When HgNi₅O₆ [R3̄m] is calculated with r2SCAN+U, the modulus of rigidity (G) is 36 GPa and the tensile modulus is 102 GPa.